[DFT-PBEsol] Ba₁₀CaLa [I4/mmm], under biaxial strain of -1% in the (100) plane: V/N = 52.8 Å³/atom
[DFT (LDA)] GeH [R3̄m] (remark: doubtful: it relaxed to a cell whose proportions differ from the given one's by over 8%): V/N = 14.3 Å³/atom
[DFT-HSE06] Pb₃SnO₆ [R3̄], at p = 1.5 GPa: V/N = 14.1 Å³/atom
[optB88-vdW] MgZn₂O₃ [P3m1]: V/N = 12.2 Å³/atom